Computed values

When the digadolinium carbide (10-13) surface (P-3m1) is calculated with DFT-r2SCAN, the workfunction is 2.96 eV.

When the PtRh2Ta (110) surface (P4/mmm) is calculated with DFT-r2SCAN, the workfunction is 4.18 eV.

When the (011) surface of Nb6O (Fddd) is calculated with DFT-PBEsol, the workfunction is 3.66 eV.

We ran DFT-r2SCAN on the Pt8Na (112) surface (C2/m) and found that its workfunction is 4.59 eV.

When the Bi3S4 (0001) surface (R-3m) is calculated with r2SCAN+D4, the workfunction is 4.79 eV.

When the Ga2Ta3Si4 (031) surface (Fddd) is calculated with DFT-r2SCAN, the workfunction is 4.33 eV.

When the (150) surface of Ti2TaN3 (Immm) is calculated with DFT-r2SCAN, the workfunction is 2.79 eV.

We ran DFT-r2SCAN on the Zn2Ag13 (01-1) surface (P-1) and found that its workfunction is 4.14 eV.